Bi at the Sb position (Bi_{Sb}) in LaNiSb (space group P63/mmc) (1 of 8 replaced) was studied in HSE, where its density of states within about 0.4 eV of the Fermi energy equals 0.353 states/eV per atom.
a Rb2K2OBr2(100) slab (space group I4/mmm) (10.3 Å slab) was studied in HISS, where its valence band maximum below the vacuum level equals 3.84 eV.
Within HSE, Y2Pt2Pd4B (space group I4/mmm) is found to have a ΔHf of -1.09 eV atom⁻¹.
Within PET-OMat-S (machine-learned potential), Zr at the Nb position (Zr_{Nb}) (next to 2 Al, 6 Mo and 6 Nb) in Nb6Mo5Al (space group C2/m) (1 of 12 replaced) is found to have a substitution energy E_sub of 0.19 eV.
Within HSE, the (10-10) surface of V2Mo3Cr4 (space group P-3m1) (3.6 Å film) is found to have a work function Φ of 3.94 eV.
Sn at the Ti position (Sn_{Ti}) (next to 6 N) in TiMoCN (space group P-3m1) (1 of 8 replaced) was studied in HSE, where its density of states within about 0.4 eV of the Fermi energy equals 0.298 states/eV per atom.
Within BEEF-vdW, a K2TlVSe4(001) slab (space group I-42m) (7.6 Å slab) (remark: doubtful: it includes the strain energy of another functional's geometry) is found to have a specific surface energy of 0.20 J/m^2.
Within r²SCAN+rVV10+SOC, an Ir3Al4(0001) slab (space group R-3m) (20.2 Å slab) is found to have a density of states within about 0.2 eV of the Fermi energy of 0.406 states/eV per atom.
Within GGA-PBEsol, a La2ScTiO6(010) slab (space group P21/c) (8.5 Å slab) is found to have a specific surface energy of 1.14 J/m^2.
Br at the O position (Br_{O}) (site 1 of 4) in monoclinic dibarium titanate (1 of 16 replaced) was studied in LDA, where its cell spin magnetic moment equals 1 Bohr magnetons and its max. atomic spin moment ms equals 0.324 Bohr magnetons.
Within HSE, a neutral Mn-on-Ti antisite in TiMnO4 (space group P2/c) (24-atom cell, from the pure elements) (remark: not the ground state; doubtful: it includes the strain energy of another functional's geometry) is found to have a defect formation enthalpy ΔHf of 4.88 eV.
Within MVS, S at the N position (S_{N}) (site 2 of 3) in Al2B4N5P (space group P1) (1 of 15 replaced) is found to have a cell spin magnetic moment of 0.995 Bohr magnetons and a max. atomic spin moment ms of 0.240 Bohr magnetons.
Within r²SCAN, NbCo (space group P21/m) is found to have a cell parameter a of 3.039 angstrom, a b-axis lattice constant of 3.922 angstrom, a lattice parameter c of 4.993 angstrom, a mass density of 8.893 g/cm³, a mean nearest-neighbour distance of 2.530 angstrom and a Nb–neighbour distance averaged over the 7 closest atoms of 2.574 angstrom.
Within r²SCAN, a neutral Nb monovacancy (V_{Nb}) (site 1 of 3) in Nb5W3 (space group P4/mmm) (32-atom host supercell) is found to have a density of states within about 0.4 eV of the Fermi energy of 0.956 states/eV per atom.
a La8PdSn2(001) slab (space group C2/m) (6.4 Å slab) was studied in HSE (remark: doubtful: it includes the strain energy of another functional's geometry), where its specific surface energy equals 0.84 J/m^2.
Within r²SCAN, a RuCo2Ni3Al6(100) slab (space group P2/m) (6.0 Å slab) (remark: doubtful: the cell isn't fully relaxed) is found to have a specific surface energy of 2.16 J/m^2.
Within r²SCAN+SOC, a neutral Zr vacancy (next to 4 Hf and 8 Zr) in HfZr6In (space group P4/mmm) (32-atom cell, from the pure elements) (remark: doubtful: it includes the strain energy of another functional's geometry) is found to have a defect formation enthalpy ΔHf of 2.76 eV.
Within HSEsol, Ru2Rh3Pt4 (space group C2/m) is found to have a calculated E_gap of 0.00 eV.
InGa2N2As (space group P3m1) was studied in SevenNet-l3i5 (machine-learned potential) (remark: without LO-TO splitting), where its highest-frequency Γ mode without LO–TO splitting equals 515 cm-1.
Within r²SCAN+SOC, a RuPtZnAl(110) slab (space group F-43m) (12.7 Å slab) (remark: doubtful) is found to have a density of states within about 0.2 eV of the Fermi energy of 0.477 states/eV per atom.
CaMgPd (space group Pnma) was studied in r²SCAN+SOC, where its density of states within about 0.4 eV of the Fermi energy equals 0.392 states/eV per atom.
The (010) surface of Cs2AgNbS4 (space group Fddd) (10.6 Å film) was studied in r²SCAN+D3(BJ)+SOC (remark: doubtful: it includes the strain energy of another functional's geometry), where its specific surface energy equals 0.30 J/m^2.
SrGaN (space group P4/nmm) was studied in GGA-PBEsol, where its bulk modulus equals 68 GPa.
Within PET-OMat-S (machine-learned potential), Pd3AuBi2Sb6 (space group R-3) (remark: without LO-TO splitting) is found to have a highest-frequency Γ mode without LO–TO splitting of 166 cm-1.